Simulation summary

amorphous In-Zn oxide (In:Zn = 1:5), Zn atom (bonded to 5 O; to 4 O without the defect; 2.28 Å from the defect) at interstitial H (charge -1; as a hydroxyl; nearest metals Zn at 2.3 Å, Zn at 2.5 Å, Zn at 2.5 Å, Zn at 2.5 Å and In at 2.8 Å) by LAK on r²SCAN geometries (remark: such values missed their lab check; a learned potential made the glass; it may ionize in a larger cell; metals trap two of the electrons, and in HSE06 such forms are almost never as stable as charge +1; includes a lasting rearrangement of the glass) => ⁶⁷Zn NQCC (C_Q) -19.1 MHz
amorphous GaZnO_x (Ga/Zn = 1/5), Zn atom (neighbours O at 1.90, 1.94, 1.98 and 2.11 Å; nearest metal Zn at 2.92 Å; 2.33 Å from the defect) at interstitial H (charge +1; as a hydroxyl; nearest metals Zn at 2.3 Å, Zn at 2.4 Å, Zn at 2.4 Å, Ga at 2.6 Å and Zn at 3.1 Å) by HSE06 on r²SCAN geometries (remark: such values missed their lab check; a learned potential made the glass; includes a lasting rearrangement of the glass) => ⁶⁷Zn NQCC (C_Q) 22.0 MHz, η (EFG) 0.79